First-principles data

Q: What does HISS give for a Fe_Hf center in ordered Hf0.5Zr0.5O2 (Pc) (net spin 4 μB at charge +2 and 5 μB at charge +1, in a metastable form at charge +2) (remark: the same atoms are lower as another defect; may be a broken-symmetry spin state; the spin is unsure; such values missed their lab check)?
A: The emission width at 0 K (electron capture at charge +2) is 0.55 eV.

Task: estimate the HISS result for the v_O-Sr_Hf associate in monoclinic HfO2 (P2_1/c) (on the O site with 3 Hf neighbours at a mean 2.08 Å, net spin 0 μB at charge 0 and 1 μB at charge -1) (remark: the host also self-traps holes; such values missed their lab check).
Answer: emission width at 0 K (hole capture at charge -1) 0.54 eV